DFT results

intermetallic CoAl(010) surface [C2/m], 7.7-Å-thick slab | DFT-PBE | electronic density of states near the Fermi level (within about 0.2 eV): 0.950 states/eV per atom | spin polarization around the Fermi energy: -40.39 % | largest local magnetic moment (spin contribution): 1.256 μ_B
cobalt nickel arsenide CoNiAs2 [Pnnm], (010) surface, 12.5-Å-thick slab | DFT (LDA) | electronic density of states near the Fermi level (within about 0.2 eV): 0.619 states/eV per atom
S2 Se1 Ti3(010) surface [Cm], 8.2-Å-thick slab | DFT-PBEsol | electronic density of states near the Fermi level (within about 0.2 eV): 0.837 states/eV per atom
intermetallic RuRh(11-20) surface [P-6m2], 4.0-Å-thick slab | DFT-PBEsol | electronic density of states near the Fermi level (within about 0.2 eV): 2.241 states/eV per atom
zirconium tantalum carbide ZrTa2C3 [P-3m1], (10-10) surface, 8.3-Å-thick slab | SCAN | electronic density of states near the Fermi level (within about 0.2 eV): 0.299 states/eV per atom
BaSi2 [P6/mmm], (11-20) surface, 4.1 Å film | r²SCAN+SOC | electronic density of states near the Fermi level (within about 0.2 eV): 0.426 states/eV per atom
intermetallic WMo(100) surface [Cmmm], 6.3-Å-thick slab | vdW-DF-cx | electronic density of states near the Fermi level (within about 0.2 eV): 1.242 states/eV per atom
tin germanide Sn3Ge2 [P4/mbm], (100) surface, 12.0-Å-thick slab | DFT-PBEsol | electronic density of states near the Fermi level (within about 0.2 eV): 0.453 states/eV per atom
WGeSi, (010) film, about 8 Å thick ({001} on the underlying tetragonal axes) | DFT-PBE | electronic density of states near the Fermi level (within about 0.2 eV): 0.601 states/eV per atom
niobium carbide NbC [F-43m] | DFT-PBE | electronic density of states near the Fermi level (within about 0.2 eV): 0.497 states/eV per atom | Fermi-surface average of v_F: 5.339 10⁵ m/s
barium calcium osmium oxide Ba2CaOsO6 [Fm-3m] | revPBE | electronic density of states near the Fermi level (within about 0.2 eV): 0.486 states/eV per atom | spin polarization around the Fermi energy: 80.51 % | largest local magnetic moment (spin contribution): 1.110 μ_B
intermetallic TiPtNiAl3(010) surface [Amm2], 7.8-Å-thick slab | DFT-PBE | electronic density of states near the Fermi level (within about 0.2 eV): 0.611 states/eV per atom